Calculated properties

[r2SCAN] trigonal indium gallium telluride (In2GaTe3) in No. 164: DOS within ~0.4 eV of EF = 0.416 states/eV per atom
[rev-vdW-DF2] hexagonal NaBi3 intermetallic in No. 194, neutral antisite bismuth on the sodium sublattice (Bi_Na), 24-atom cell, Bi-rich growth conditions (remark: doubtful: it includes the strain energy of another functional's geometry): ΔEf = 1.0 eV
[PBE] tin(IV) sulfide (SnS2), sheet: electron affinity (EA) = 5.2 eV
[HSE06@PBE] Cd6SSe5 in P3m1: computed widest gap in the density of states around EF = 1.337 eV, computed HOMO-LUMO energy gap ΔEHL = 1.337 eV
[PBE] monoclinic lithium scandium bismuth oxide (LiScBi2O7) in No. 5, nitrogen replacing oxygen (N_O) (site 3 of 4), 4.76% N doping: lattice parameter along the a axis = 7.288 Å, length of lattice vector b = 7.954 Å, unit cell dimension c = 5.445 Å, ⟨d⟩ from the doped site to its 2 NNs = 2.213 Å, atomic volume change ΔΩ/Ω0 = 0.663 %
[PBE0@PBE] spinel magnesium gallate, neutral missing magnesium atom (v_Mg), 28-atom simulation cell: computed widest gap in the density of states around EF = 2.406 eV, computed HOMO-LUMO energy gap ΔEHL = 1.889 eV, net magnetic moment of the simulation cell (spin only) = 2 μB, largest on-site spin moment = 0.286 μB
[PBEsol] BeSiP2 in R3m, B substituting for Si, 25% B: lattice parameter along the a axis = 3.517 Å, unit cell dimension c = 17.57 Å, ⟨d⟩ from the doped site to its 4 NNs = 2.046 Å, atomic volume change ΔΩ/Ω0 = -5.163 %
[r2SCAN] orthorhombic BaSi6N8O in No. 44, neutral missing silicon atom (v_Si) (next to 4 N), relative to the pure elements, supercell of 32 atoms: ΔEf = 11.7 eV
[r2SCAN] triclinic tungsten sulfoselenide (WSeS) in No. 2, phosphorus replacing selenium (P_Se) (site 1 of 2), 1-in-8 replacement (remark: doubtful: it includes the strain energy of another functional's geometry): substitutional energy = 1.4 eV
[PBE+D3(BJ)] orthorhombic hafnium titanium telluride (HfTiTe10) in No. 38: formation energy per atom = -0.4 eV atom⁻¹
[r2SCAN] orthorhombic hafnium titanium nitride (HfTi3N4) in No. 65: atomic volume = 10 A^3/atom
[PBEsol] monoclinic yttrium scandium indium nitride (YScInN3) in No. 12: Debye temperature ΘD from the average sound velocity = 587.9 K
[MACE-MPA-0 (machine-learned potential)] monoclinic yttrium tantalum niobium oxide (Y2TaNbO8) in No. 3: atomic volume = 13 A^3/atom
[PBEsol] HfTiGeSiO8 in Pm: atomic volume = 10 A^3/atom
[PBE] tetragonal ZnLaPO in No. 129, aluminum replacing zinc (Al_Zn), biaxially strained by -2.4% in the ordered crystal's own (001) plane, 1 out of 8: lattice parameter along the a axis = 3.948 Å, unit cell dimension c = 9.085 Å, ⟨d⟩ from the doped site to its 8 NNs = 2.626 Å, atomic volume change ΔΩ/Ω0 = -0.529 %
[optB86b-vdW] cubic indium(III) arsenide (InAs) in No. 205, zinc replacing indium (Zn_In), 1-in-16 replacement (remark: doubtful: it includes the strain energy of another functional's geometry): substitutional energy = 0.2 eV
[PW91] hexagonal Ti6InSn intermetallic in No. 187: computed energy gap = 0.0 eV
[PBE] titanium monosilicide (TiSi), (001) film, approx. thickness 10 Å, Pt instead of the outermost Si: DOS within ~0.2 eV of EF = 0.907 states/eV per atom, spin polarization ratio near the Fermi energy = 1.83 %, largest on-site spin moment = 0.311 μB
[rVV10] triclinic MnSb2Se4 in No. 2, neutral missing manganese atom (v_Mn) (site 2 of 2), 28-atom simulation cell (remark: not the ground state): mean radial shift ⟨Δr⟩ of the defect's first neighbours (negative if inward) = 0.013 Å, maximum displacement of a host atom from its unrelaxed position = 0.237 Å
[PBE] tetragonal titanium niobium oxide (TiNbO4) in No. 119, (100) surface plane, thickness t = 7.9 Å: magnetic moment per atom = 0.0 Bohr magnetons per atom
[LDA] InGaSb2 in P3m1, (11-20) surface, 4.5 Å film: electron affinity (EA) = 4.0 eV
[LDA] Ga5AlTe3Se3, sheet (remark: doubtful): ionization potential = 5.2 eV
[PBE+D3(BJ)] hexagonal indium monotelluride (InTe) in No. 194, sheet, 1L nanosheet: cleavage energy = 0.3 J m⁻²
[PBE] trigonal cadmium zinc oxide (CdZn2O3) in No. 156, nitrogen replacing oxygen (N_O) (next to 4 Zn), 16.7% N doping (remark: doubtful): net magnetic moment of the simulation cell (spin only) = 0.250 μB, largest on-site spin moment = 0.126 μB
[PBE] rhombohedral ZnYPO(11-20) in No. 166, thickness t = 9.6 Å: ionization potential = 3.9 eV
[r2SCAN+rVV10] trigonal AlIn2Sb2As(11-20) in No. 156, thickness t = 8.9 Å (remark: doubtful: it includes the strain energy of another functional's geometry): E_surf = 0.6 J m⁻²
[PBEsol] hexagonal tantalum vanadium silicide (Ta2V3Si) in No. 194, (10-10) surface plane, thickness t = 12.7 Å: DOS within ~0.2 eV of EF = 1.047 states/eV per atom
[GLLB-SC] orthorhombic BPC2(110) in No. 17, thickness t = 8.6 Å: computed energy gap = 0.7 eV
[PBEsol] Pd3P in Pnma, Te substituting for P, 1 in 8: substitutional energy = 1.8 eV
[LDA] orthorhombic SnNiO2Cl2 in No. 25 (remark: without LO-TO splitting): maximum zone-center phonon frequency (no LO-TO splitting) = 690 cm^-1
[MACE-MPA-0 (machine-learned potential)] rhombohedral RuAlBiTiO6 in No. 146: second-order elastic constant C44 = 42.75 GPa, maximum zone-centre vibrational frequency of the computational cell = 588.2 cm^-1, excess enthalpy over a mechanical mixture of R3 TiBiRu2O6 and R3 TiBiAl2O6 = -6.185 meV/atom
[PBEsol] hexagonal ThAl3 intermetallic in No. 194: bulk elastic modulus = 91 GPa